First-principles data

Within r2SCAN+rVV10 with HSE06 band edges, P-3m1 Li2CeN2(10-11) on Pnma SrY2O4(100), fit 2 is found to have a VBO (film − the substrate) of 1.99 eV and a CBO (film − the substrate) of -0.636 eV.